Calculated properties

r2SCAN gives ZrTi2Ni in No. 63 a C44 of 29.9 GPa, a C55 of 59.5 GPa and a C66 of 79.7 GPa. r²SCAN+U predicts that K2Li3FeO4 in P21/c has a C44 of 35.9 GPa, a C55 of 35.9 GPa, a C66 of 36.8 GPa, a C15 of -1.6 GPa, a C25 of 5.0 GPa and a C35 of -9.0 GPa. r2SCAN gives Sc2Pd2Sn in No. 127 a C11 of 168 GPa, a C12 of 87.5 GPa, a C13 of 92.4 GPa, a C33 of 135 GPa, a C44 of 41.2 GPa and a C66 of 34.9 GPa. r²SCAN+U gives Ba2LaMoO6 in C2/m a C46 of -3.8 GPa. r2SCAN gives LaBiO3 in No. 15 a C46 of 9.7 GPa. r2SCAN gives Sr5Ga4 in No. 12 a C46 of 3.9 GPa. r2SCAN gives Ca2Rh3Au in No. 166 a C11 of 206 GPa, a C12 of 97.7 GPa, a C13 of 78.4 GPa, a C33 of 184 GPa, a C44 of 53.5 GPa and a C14 of 13.9 GPa. r²SCAN+U predicts that SrGd2Co2O7 in No. 4 has a C11 of 204 GPa, a C12 of 122 GPa, a C13 of 126 GPa, a C22 of 214 GPa, a C23 of 127 GPa and a C33 of 226 GPa.